Computed values

We ran PBEsol on tantalum niobium nitride (TaNb<sub>2</sub>N<sub>3</sub>) (R32, #155) and found that its C<sub>44</sub> is 241.6 GPa, its Hill-averaged Poisson ratio is 0.221, its aggregate compressional wave velocity V<sub>P</sub> is 7.900 km/s, its transverse wave speed c<sub>T</sub> in a polycrystalline solid is 4.727 km/s and its Debye temperature Θ<sub>D</sub> from the average sound velocity is 707.8 K.

When LaAlB2O6 (R-3) is calculated with SevenNet-0 (machine-learned potential), the C<sub>44</sub> is 43.89 GPa, the Hill-averaged Poisson ratio is 0.317, the aggregate compressional wave velocity V<sub>P</sub> is 7.086 km/s, the transverse wave speed c<sub>T</sub> in a polycrystalline solid is 3.665 km/s and the Debye temperature Θ<sub>D</sub> from the average sound velocity is 553.8 K.

When tin platinum oxide (SnPtO<sub>4</sub>) (I4<sub>1</sub>md, #109) is calculated with SevenNet-l3i5 (machine-learned potential), the C<sub>44</sub> is 72.68 GPa, the Hill-averaged Poisson ratio is 0.356, the aggregate compressional wave velocity V<sub>P</sub> is 5.761 km/s, the transverse wave speed c<sub>T</sub> in a polycrystalline solid is 2.725 km/s and the Debye temperature Θ<sub>D</sub> from the average sound velocity is 398.5 K.

When SbCrF6 (R-3) is calculated with PBEsol, the C<sub>44</sub> is 34.44 GPa, the maximum atom-resolved spin moment is 2.510 μB, the Hill-averaged Poisson ratio is -0.006, the aggregate compressional wave velocity V<sub>P</sub> is 3.111 km/s, the transverse wave speed c<sub>T</sub> in a polycrystalline solid is 2.206 km/s and the Debye temperature Θ<sub>D</sub> from the average sound velocity is 287.9 K.

When HfNb<sub>2</sub> intermetallic (P-6m2, #187) is calculated with PBEsol, the C<sub>44</sub> is -2.86 GPa, the direction-averaged Drude plasma frequency is 4.989 eV, the in-plane Drude plasma frequency is 5.105 eV, the ħω_p,c is 4.749 eV, the ρ<sub>0λ</sub> averaged over transport directions is 8.351 10⁻¹⁶ Ω m² and the ρλ figure of merit for basal-plane transport is 7.603 10⁻¹⁶ Ω m².

When PtCuAl2 (I-4m2) is calculated with EAM (force field), the C<sub>44</sub> is 64.79 GPa, the Hill-averaged Poisson ratio is 0.352, the aggregate compressional wave velocity V<sub>P</sub> is 4.796 km/s, the transverse wave speed c<sub>T</sub> in a polycrystalline solid is 2.295 km/s and the Debye temperature Θ<sub>D</sub> from the average sound velocity is 316.3 K.

We ran MACE-MPA-0 (machine-learned potential) on YAgSSe (R-3m) and found that its C<sub>44</sub> is 22.95 GPa, its Hill-averaged Poisson ratio is 0.368, its aggregate compressional wave velocity V<sub>P</sub> is 3.824 km/s, its transverse wave speed c<sub>T</sub> in a polycrystalline solid is 1.748 km/s and its Debye temperature Θ<sub>D</sub> from the average sound velocity is 204.2 K.

When Mg<sub>2</sub>Na<sub>2</sub>AsSb (P4mm, #99) is calculated with PET-OMat-S (machine-learned potential), the C<sub>44</sub> is 14.51 GPa, the Hill-averaged Poisson ratio is 0.257, the aggregate compressional wave velocity V<sub>P</sub> is 4.089 km/s, the transverse wave speed c<sub>T</sub> in a polycrystalline solid is 2.337 km/s and the Debye temperature Θ<sub>D</sub> from the average sound velocity is 262.1 K.

When Au<sub>2</sub>Pd<sub>4</sub>MnMgN<sub>2</sub> (I4/mmm, #139) is calculated with PET-OMat-S (machine-learned potential) (remark: not the ground state), the C<sub>44</sub> is 46.08 GPa and the Hill-averaged Poisson ratio is 0.350.

We ran MACE-MPA-0 (machine-learned potential) on Nb<sub>4</sub>Ru<sub>3</sub>Mo<sub>2</sub> intermetallic (P-3m1, #164) and found that its C<sub>44</sub> is 102.7 GPa, its Hill-averaged Poisson ratio is 0.350, its aggregate compressional wave velocity V<sub>P</sub> is 6.096 km/s, its transverse wave speed c<sub>T</sub> in a polycrystalline solid is 2.925 km/s and its Debye temperature Θ<sub>D</sub> from the average sound velocity is 387.3 K.

We ran PBEsol on IrRhIn2 (P4/mmm) and found that its C<sub>44</sub> is 90.05 GPa, its direction-averaged Drude plasma frequency is 4.971 eV, its in-plane Drude plasma frequency is 5.101 eV, its ħω_p,c is 4.700 eV, its ρ<sub>0λ</sub> averaged over transport directions is 14.17 10⁻¹⁶ Ω m² and its ρλ figure of merit for basal-plane transport is 12.89 10⁻¹⁶ Ω m².

When Zn<sub>3</sub>Hg<sub>2</sub>STe<sub>4</sub> (R3m, #160) is calculated with PBEsol, the C<sub>44</sub> is 17.07 GPa, the Hill-averaged Poisson ratio is 0.337, the aggregate compressional wave velocity V<sub>P</sub> is 3.286 km/s, the transverse wave speed c<sub>T</sub> in a polycrystalline solid is 1.631 km/s and the Debye temperature Θ<sub>D</sub> from the average sound velocity is 178.1 K.

When Pb4S3Se (P4/mmm) is calculated with PBEsol, the C<sub>44</sub> is 18.18 GPa, the Hill-averaged Poisson ratio is 0.270, the aggregate compressional wave velocity V<sub>P</sub> is 3.553 km/s, the transverse wave speed c<sub>T</sub> in a polycrystalline solid is 1.995 km/s and the Debye temperature Θ<sub>D</sub> from the average sound velocity is 221.9 K.

We ran MACE-MPA-0 (machine-learned potential) on B<sub>2</sub>CS (I-42d, #122) and found that its C<sub>44</sub> is 162.6 GPa, its Hill-averaged Poisson ratio is 0.246, its aggregate compressional wave velocity V<sub>P</sub> is 11.14 km/s, its transverse wave speed c<sub>T</sub> in a polycrystalline solid is 6.463 km/s and its Debye temperature Θ<sub>D</sub> from the average sound velocity is 1017 K.

We ran PET-OMat-S (machine-learned potential) on sodium lithium antimonide (Na<sub>2</sub>LiSb) (P6<sub>3</sub>/mmc, #194) and found that its C<sub>44</sub> is 12.95 GPa, its Hill-averaged Poisson ratio is 0.198, its aggregate compressional wave velocity V<sub>P</sub> is 3.971 km/s, its transverse wave speed c<sub>T</sub> in a polycrystalline solid is 2.437 km/s and its Debye temperature Θ<sub>D</sub> from the average sound velocity is 269.6 K.

We ran PET-OMat-S (machine-learned potential) on Sn<sub>5</sub>SSe<sub>2</sub>Te<sub>2</sub> (R-3m, #166) and found that its C<sub>44</sub> is 36.29 GPa, its Hill-averaged Poisson ratio is 0.311, its aggregate compressional wave velocity V<sub>P</sub> is 3.456 km/s, its transverse wave speed c<sub>T</sub> in a polycrystalline solid is 1.808 km/s and its Debye temperature Θ<sub>D</sub> from the average sound velocity is 195.8 K.